Simulation summary

reaction TiCpCl3* → TiCl3* + (Cp)* on Al-terminated Al3Ti(110) precovered with 2.9 CH3CH(CH2)CH3 per nm², A = 1.4 nm² | harmonic transition-state theory on r2SCAN+rVV10//rev-vdW-DF2 (remark: the same calculation in rev-vdW-DF2 missed its lab check on clean surfaces' barriers; the program warned about an electronic state; the barrier may be too high, as the path starts above the reactants' lowest state; the layer rearranges into a higher form than its reference, and a lower one may exist; the search may have missed a lower arrangement of the layer; may be too fast, as any rise to the separated fragments isn't counted) | log10 of the forward rate constant in s⁻¹ at 200 °C -6.4 | log10 of the forward rate constant in s⁻¹ at 300 °C -3.2 | log10 of the forward rate constant in s⁻¹ at 400 °C -0.9